First-principles data

With DFT (r2SCAN), we obtain for a Hᵢ-Hᵢ pair in orthorhombic HfO₂ (Pca2₁, no. 29) (charge -2, C1 symmetry, local vibrational mode: the 4th highest of 6) an E_kin(atom)/E_kin(mode) for the defect H closer to its nearest Hf of 0.94, a mode kinetic energy fraction on the defect H with the longer nearest-neighbor H–Hf distance of 0.03 and a modal KE fraction (O neighbour, 2.16 Å from defect H) of 0.02. Calculations on the reaction O-SiH2(NEt2)* + N2H4 → O-SiH2(NHNH2)* + HNEt2 (co-reactant's ligand exchange; following O-H* + SiH2(NEt2)2 → O-SiH2(NEt2)* + HNEt2; the grafted Si is bonded to one O of the surface) on SiO₂(101) (α-cristobalite, 4.9 single silanols/nm²) (1.63 nm² surface cell) with transition-state theory on HSE06-D3(BJ)//r²SCAN+rVV10 (remark: r2SCAN+rVV10 missed its lab check on barriers; a higher saddle may lie on the way; the products lie above the transition state) yield a log10 surface reaction rate constant (s⁻¹, from the adsorbed state, 300 °C) of 4.4 and a log10 surface reaction rate constant (s⁻¹, from the adsorbed state, 400 °C) of 5.4.